Computed values

amorphous SiO2 with 4.1 OH per nm², reaction O-H* + HfCpCl3 → O-Hf(C5H5)Cl2* + HCl (HfCpCl3 = trichloro(cyclopentadienyl)hafnium) at a full inhibitor layer of (dimethylamino)trimethylsilane (bound by SiMe3(NMe2) + H* → SiC3H9* + C2H7N; 2.8 per nm²), 1.45 nm² cell, gas at 10 Pa by transition-state theory on optB88-vdW//r²SCAN+rVV10 (remark: not checked against measurements; one patch of a glass that a learned potential made; the slab has a lower form; with estimated vibrations) -> log10 of the net rate per site in s⁻¹, ignoring competing reactions (150 °C) -18.7, log10 of the net rate per site in s⁻¹, ignoring competing reactions (250 °C) -15.6, log10 of the net rate per site in s⁻¹, ignoring competing reactions (350 °C) -13.5
amorphous HfO<sub>2</sub> surface with an OH density of 6.7 nm⁻², reaction O-H* + HfI4 → O-HfI3* + HI at a full inhibitor layer of butanethiol (bound by BuSH + OH* → C4H9S* + H2O; 3.3 per nm²), less one molecule per cell,, 1.19 nm² cell, gas at 10 Pa by transition-state theory on r²SCAN+rVV10 (remark: not checked against measurements; an unconfirmed saddle; one patch of a glass that a learned potential made; the separated products may be too high; with estimated vibrations) -> log10 of the net rate per site in s⁻¹, ignoring competing reactions (150 °C) 3.1, log10 of the net rate per site in s⁻¹, ignoring competing reactions (250 °C) 3.9, log10 of the net rate per site in s⁻¹, ignoring competing reactions (350 °C) 3.8
clean (100)-oriented TiN surface, reaction [C6H6N]* + Zr(NMe2)4 → NMe2* + [C6H6N]Zr(NMe2)3* (Zr(NMe2)4 = tetrakis(dimethylamido)zirconium) at a full inhibitor layer of aniline (bound by aniline → C6H6N* + ½ H2; 4.5 per nm²), less one molecule per cell,, 1.78 nm² cell, gas at 10 Pa by transition-state theory on optB88-vdW//r²SCAN+rVV10 (remark: not checked against measurements; a product has no bond to the surface, and might desorb; an unconfirmed saddle; other bonds change too; the product can fall back, so it assumes a further step that takes 1 s; with estimated vibrations) -> log10 of the net rate per site in s⁻¹, ignoring competing reactions (150 °C) -17.4, log10 of the net rate per site in s⁻¹, ignoring competing reactions (250 °C) -18.0, log10 of the net rate per site in s⁻¹, ignoring competing reactions (350 °C) -18.4
clean tungsten (110) surface, reaction SiH2I2 → SiH2I* + I* at a full inhibitor layer of (dimethylamino)trimethylsilane (bound by SiMe3(NMe2) → SiC5H14N* + ½ H2; 2.0 per nm²), less one molecule per cell,, 1.48 nm² cell, gas at 10 Pa by transition-state theory on optB88-vdW//r²SCAN+rVV10 (remark: not checked against measurements; an upper limit; other bonds change too; with estimated vibrations) -> log10 of the net rate per site in s⁻¹, ignoring competing reactions (250 °C) 4.1, log10 of the net rate per site in s⁻¹, ignoring competing reactions (400 °C) 4.1, log10 of the net rate per site in s⁻¹, ignoring competing reactions (550 °C) 4.0
clean copper (111) surface, reaction AlEt3 → C6H14Al* + H* (by C-H scission; AlEt3 = triethylaluminium), 0.88 nm² cell, gas at 10 Pa by transition-state theory on rev-vdW-DF2//r²SCAN+rVV10 (remark: this method missed its lab check on sticking probabilities; assumes that the H is carried off; crowded by its periodic images) -> log10 of the net rate per site in s⁻¹, ignoring competing reactions (150 °C) 1.5, log10 of the net rate per site in s⁻¹, ignoring competing reactions (250 °C) 1.0, log10 of the net rate per site in s⁻¹, ignoring competing reactions (350 °C) 0.7, log10 of the net rate per site in s⁻¹, ignoring competing reactions (450 °C) 0.5
clean ruthenium (0001) surface, reaction Ru(EtCp)(dmpd) → C14H19Ru* + H* (by C-H scission; Ru(EtCp)(dmpd) = (2,4-dimethylpentadienyl)(ethylcyclopentadienyl)ruthenium) at a full inhibitor layer of butylphosphonic acid (bound by BuPO3H2 → PC4H10O3* + ½ H2; 5.7 per nm²), less one molecule per cell,, 1.57 nm² cell, gas at 10 Pa by transition-state theory on r²SCAN+rVV10 (remark: not checked against measurements; a higher saddle may lie on the way; a product has no bond to the surface, and might desorb; an unconfirmed saddle; the reference layer relaxed to a lower form; with estimated vibrations) -> log10 of the net rate per site in s⁻¹, ignoring competing reactions (150 °C) -30.6, log10 of the net rate per site in s⁻¹, ignoring competing reactions (250 °C) -25.0, log10 of the net rate per site in s⁻¹, ignoring competing reactions (350 °C) -21.1
amorphous Si<sub>3</sub>N<sub>4</sub> with 4.3×10¹⁴ cm⁻² NH<sub>2</sub> and 4.3×10¹⁴ cm⁻² NH, reaction benzotriazole → C6H4N3* + H* (by N-H scission, opening one of the surface's Si-N bonds), 1.16 nm² cell, gas at 10 Pa by transition-state theory on r²SCAN+rVV10 (remark: this method missed its lab check on sticking probabilities; its edge-sharing tetrahedra may be unusually reactive; one patch of a glass that a learned potential made; the product can fall back, so it assumes a further step that takes 1 s; the slab has a lower form; with estimated vibrations) -> log10 of the net rate per site in s⁻¹, ignoring competing reactions (150 °C) -4.0, log10 of the net rate per site in s⁻¹, ignoring competing reactions (250 °C) -5.8, log10 of the net rate per site in s⁻¹, ignoring competing reactions (350 °C) -6.9, log10 of the net rate per site in s⁻¹, ignoring competing reactions (450 °C) -7.8
Cu2O(100) with 5.6 bridging OH per nm² (a model of copper's native oxide), reaction O-H* + Hf(NMe2)4 → O-Hf(NMe2)3* + HNMe2 (Hf(NMe2)4 = tetrakis(dimethylamido)hafnium) at a full inhibitor layer of butylphosphonic acid (bound by BuPO3H2 + OH* → PC4H10O3* + H2O; 5.6 per nm²), less one molecule per cell,, 1.43 nm² cell, gas at 10 Pa by transition-state theory on rev-vdW-DF2//r²SCAN+rVV10 (remark: not checked against measurements; a surface atom is drawn up, over an unknown barrier; from a constrained structure, not a true saddle; the final products' energy is unknown; the reference layer relaxed to a lower form; with estimated vibrations) -> log10 of the net rate per site in s⁻¹, ignoring competing reactions (150 °C) -87.1, log10 of the net rate per site in s⁻¹, ignoring competing reactions (250 °C) -71.5, log10 of the net rate per site in s⁻¹, ignoring competing reactions (350 °C) -60.9
amorphous TiO<sub>2</sub> surface with an OH density of 4.1 nm⁻², reaction [C5H6N]* + Ru(tmm)(CO)3 → [C5H6N]Ru(tmm)(CO)2* + CO (Ru(tmm)(CO)3 = tricarbonyl(trimethylenemethane)ruthenium) at a full inhibitor layer of pyridine (bound by pyridine + H* → C5H6N*; 1.4 per nm²), 1.46 nm² cell, gas at 10 Pa by transition-state theory on rev-vdW-DF2//r²SCAN+rVV10 (remark: not checked against measurements; a product has no bond to the surface, and might desorb; from a constrained structure, not a true saddle; one patch of a glass that a learned potential made; other bonds change too; the reference layer relaxed to a lower form; with estimated vibrations) -> log10 of the net rate per site in s⁻¹, ignoring competing reactions (150 °C) -23.4, log10 of the net rate per site in s⁻¹, ignoring competing reactions (250 °C) -19.0, log10 of the net rate per site in s⁻¹, ignoring competing reactions (350 °C) -16.0
clean molybdenum (110) surface, reaction MoO2Cl2 → MoO2Cl* + Cl* at a full inhibitor layer of chlorotrimethylsilane (bound by SiMe3Cl → SiC3H9* + Cl*; 2.0 per nm²), less one molecule per cell,, 1.54 nm² cell, gas at 10 Pa by transition-state theory on optB88-vdW//r²SCAN+rVV10 (remark: not checked against measurements; an upper limit; with estimated vibrations) -> log10 of the net rate per site in s⁻¹, ignoring competing reactions (250 °C) 4.2, log10 of the net rate per site in s⁻¹, ignoring competing reactions (400 °C) 4.2, log10 of the net rate per site in s⁻¹, ignoring competing reactions (550 °C) 4.1
amorphous Al<sub>2</sub>O<sub>3</sub> surface with an OH density of 7.2 nm⁻², reaction Mo(CO)6 → Mo(CO)5* + CO at a full inhibitor layer of acetic acid (bound by AcOH + OH* → C2H3O2* + H2O; 5.4 per nm²), 1.11 nm² cell, gas at 10 Pa by transition-state theory on rev-vdW-DF2//r²SCAN+rVV10 (remark: not checked against measurements; a surface atom is drawn up, over an unknown barrier; an unconfirmed saddle; one patch of a glass that a learned potential made; the reference layer relaxed to a lower form; the slab has a lower form; with estimated vibrations) -> log10 of the net rate per site in s⁻¹, ignoring competing reactions (150 °C) -27.1, log10 of the net rate per site in s⁻¹, ignoring competing reactions (250 °C) -21.9, log10 of the net rate per site in s⁻¹, ignoring competing reactions (350 °C) -18.3
amorphous MoO<sub>3</sub> with an OH density of 4.1 nm⁻², as a model of native Mo oxide, reaction butanal → butanal* (bound by its C and its O), 1.46 nm² cell, gas at 10 Pa by transition-state theory on optB88-vdW//r²SCAN+rVV10 (remark: r2SCAN+rVV10 missed its lab check on sticking probabilities; a lower path may exist; one patch of a glass that a learned potential made; the product can fall back, so it assumes a further step that takes 1 s; with estimated vibrations) -> log10 of the net rate per site in s⁻¹, ignoring competing reactions (150 °C) -8.3, log10 of the net rate per site in s⁻¹, ignoring competing reactions (250 °C) -9.4, log10 of the net rate per site in s⁻¹, ignoring competing reactions (350 °C) -10.2, log10 of the net rate per site in s⁻¹, ignoring competing reactions (450 °C) -10.8
amorphous WO3 with 4.1 OH per nm² (a model of tungsten's native oxide), reaction [C2H3O2]* + Ru(EtCp)2 → EtCp* + [C2H3O2]Ru(EtCp) (Ru(EtCp)2 = bis(ethylcyclopentadienyl)ruthenium) at a full inhibitor layer of acetic acid (bound by AcOH + OH* → C2H3O2* + H2O; 3.4 per nm²), 1.46 nm² cell, gas at 10 Pa by transition-state theory on optB88-vdW//r²SCAN+rVV10 (remark: not checked against measurements; from a constrained structure, not a true saddle; one patch of a glass that a learned potential made; with estimated vibrations) -> log10 of the net rate per site in s⁻¹, ignoring competing reactions (150 °C) -32.1, log10 of the net rate per site in s⁻¹, ignoring competing reactions (250 °C) -25.4, log10 of the net rate per site in s⁻¹, ignoring competing reactions (350 °C) -20.8
H-terminated Si<sub>0.5</sub>Ge<sub>0.5</sub>(100)-(2×1) (one H per dimer atom), reaction Ge-H* + AsH3 → Ge-AsH2* + H2, 1.22 nm² cell, gas at 10 Pa by transition-state theory on ωB97M-V//r²SCAN+rVV10 (remark: r2SCAN+rVV10 missed its lab check on sticking probabilities; one random arrangement of the alloy; with estimated vibrations) -> log10 of the net rate per site in s⁻¹, ignoring competing reactions (150 °C) -23.5, log10 of the net rate per site in s⁻¹, ignoring competing reactions (250 °C) -18.6, log10 of the net rate per site in s⁻¹, ignoring competing reactions (350 °C) -15.3, log10 of the net rate per site in s⁻¹, ignoring competing reactions (450 °C) -12.9
hydroxylated m-ZrO<sub>2</sub>(-111), bridging OH coverage 4.5 nm⁻², reaction Ru(EtCp)2 → Ru(EtCp)* + EtCp* (Ru(EtCp)2 = bis(ethylcyclopentadienyl)ruthenium), 1.33 nm² cell, gas at 10 Pa by transition-state theory on HSE06-D3(BJ)//r²SCAN+rVV10 (remark: r2SCAN+rVV10 missed its lab check on sticking probabilities; the product can fall back, so it assumes a further step that takes 1 s; the saddle may be that of another motion; with estimated vibrations) -> log10 of the net rate per site in s⁻¹, ignoring competing reactions (150 °C) -23.0, log10 of the net rate per site in s⁻¹, ignoring competing reactions (250 °C) -20.8, log10 of the net rate per site in s⁻¹, ignoring competing reactions (350 °C) -19.9, log10 of the net rate per site in s⁻¹, ignoring competing reactions (450 °C) -19.2